hybrid DFT (HSE06) run on BaZn4O5 [Cmmm, no. 65] finished: calculated VBM–CBM gap = 2.8 eV
hybrid DFT (HSE06) run on Cd4SiSe6 [Cc, no. 9] finished: calculated VBM–CBM gap = 1.8 eV [experimental value: band gap = 1.74 eV (single crystal, direct, photocurrent quantum yield spectra)]